Simulation summary

r2SCAN+rVV10 run on SiO2 (amorphous, surface OH: 4.1 nm⁻²), band of the bend of OH bonded to Si (mixed with the motion of the slab's own bonds; Si-O stretch of OH bonded to Si; the 2nd highest in wavenumber of 3 such; one mode per cell) at the reacting site before the step O-H* + SiMe3(OEt) → O-SiMe2(OEt)* + CH4, A_cell = 1.5 nm² (remark: such values missed their lab check in r2SCAN+rVV10; one small patch, and a learned potential made the glass; less sure, as it couples to atoms that were held) finished: harmonic vibrational wavenumber ν̃ = 870 cm⁻¹